Computed values

LaAu₇Zn₅ (#5) by DFT (r2SCAN) => lattice constant a 10.62 Å, lattice constant b 9.160 Å, lattice constant c 5.259 Å
TiNbMo2 (Fm-3m), neutral Mo-on-Nb antisite, 32-atom cell by DFT (r2SCAN) => mean outward shift of the defect site's first shell of neighbours -0.035 Å, largest shift of a host atom 0.035 Å
PbSnSSe (Cm), (010) surface, 10.6 Å film by DFT (r2SCAN) => surface energy 0.39 J/m²
TaNiCuZn (#216) by DFT (r2SCAN) => density of states within about 0.4 eV of the Fermi level 0.425 states/eV per atom